[r2SCAN+rVV10] orthorhombic BaBr2 (space group Pnma): rigidity modulus = 12 GPa, elastic modulus = 33 GPa
[r2SCAN+rVV10] rhombohedral BiSb (space group R3m): rigidity modulus = 22 GPa, elastic modulus = 56 GPa
[r²SCAN] Te (space group P3121): rigidity modulus = 11 GPa, elastic modulus = 27 GPa [lab value: shear modulus 16.7 GPa (polycrystal, 298 K), Young's modulus 41 GPa]
[r²SCAN] orthorhombic Sr3CdS4 (space group Pmmm): rigidity modulus = 31 GPa, elastic modulus = 79 GPa